{"compound": "Cu13P2", "space_group": "No. 2", "method": "DFT-r2SCAN", "formation enthalpy [eV atom⁻¹]": 0.0}
{"compound": "MgMn2Pd9", "space_group": "No. 123", "method": "DFT-r2SCAN", "average Bader charge of Mg [e]": 1.62, "average Bader charge of Mn [e]": 0.98, "average Bader charge of Pd [e]": -0.40}
{"compound": "BaSrAuGe3", "space_group": "No. 69", "method": "DFT-r2SCAN", "average imaginary part of the interband relative permittivity (800–2500 nm)": 20}
{"compound": "PbCrO3", "space_group": "Pm-3m", "method": "r²SCAN+U", "Fermi-level density of states g(EF) in the presence of SOC [per eV per atom]": 0.50}
{"compound": "CaYCuTeSe2", "space_group": "No. 63", "method": "r²SCAN + SOC", "r2SCAN band gap with spin-orbit coupling [eV]": 0.94}
{"compound": "Ba2SrAg3O6", "space_group": "No. 123", "method": "DFT-r2SCAN", "net spin moment [μB/atom]": 0.0}
{"compound": "LiLaPdGe2", "space_group": "No. 119", "method": "DFT-r2SCAN", "volume-specific absorption cross-section σ_abs/V of a small sphere in H₂O (400–700 nm) [μm²/μm³]": 18, "volume-specific absorption cross-section σ_abs/V of a small sphere in H₂O (700–1350 nm) [μm²/μm³]": 9.0}
{"compound": "K2PbBe2F8", "space_group": "No. 166", "method": "DFT-r2SCAN", "average Bader charge of K [e]": 0.90, "average Bader charge of Pb [e]": 1.66, "average Bader charge of Be [e]": 1.78, "average Bader charge of F [e]": -0.88}
{"compound": "La4SbAs2P", "space_group": "P2/m", "method": "r²SCAN+rVV10", "distance between the nearest lanthanum and arsenic atoms [Å]": 3.06, "distance between the nearest lanthanum and phosphorus atoms [Å]": 3.10, "distance between the nearest lanthanum and antimony atoms [Å]": 3.18}
{"compound": "LiGd(CN2)2", "space_group": "P21/m", "method": "DFT-r2SCAN", "N 2p PDOS per atom integrated over occupied states": 3.9, "normalized first moment of the occupied N 2p projected density of states about the VBM [eV]": -3.22}
{"compound": "Cu4Ag", "space_group": "Pmmn", "method": "DFT-r2SCAN", "average Bader charge of Cu [e]": 0.02, "average Bader charge of Ag [e]": -0.06}
{"compound": "Nb5O12F", "space_group": "No. 51", "method": "r²SCAN + SOC", "r2SCAN band gap with spin-orbit coupling [eV]": 2.16}
{"compound": "Ac3ZnGe", "space_group": "No. 12", "method": "DFT-r2SCAN", "shortest Zn–Zn bond length [Å]": 2.76, "distance between the nearest actinium and zinc atoms [Å]": 3.12, "distance between the nearest actinium and germanium atoms [Å]": 3.28}
{"compound": "LaCeOs2As2O2", "space_group": "No. 99", "method": "DFT-r2SCAN", "calculated VBM–CBM gap [eV]": 0.0}
{"compound": "C8H6BCl2N", "space_group": "No. 2", "method": "r²SCAN+rVV10", "splitting of the top two valence bands [eV]": 0.03}
{"compound": "BaAl2TeO6", "space_group": "No. 15", "method": "DFT-r2SCAN", "mean atomic volume [Å³ per atom]": 15}